First-principles data

- Sr4Dy4AgCu2AuTe6Se6 [#6], temperature: 300: r²SCAN+rVV10 lattice thermal conductivity along c at 300 K by the Boltzmann equation in r2SCAN 0.53 W/(m K)
- AuSiAs [#160], temperature: 300: r2SCAN lattice thermal conductivity along c at 300 K by the Boltzmann equation in r2SCAN 17.48 W/(m K)
- ZnPtTeO6 [P42nm], temperature: 300: r2SCAN lattice thermal conductivity along c at 300 K by the Boltzmann equation in r2SCAN 19.81 W/(m K)
- MgCd2ZnAs4 [#4], temperature: 300: r2SCAN lattice thermal conductivity along c at 300 K by the Boltzmann equation in r2SCAN 1.72 W/(m K)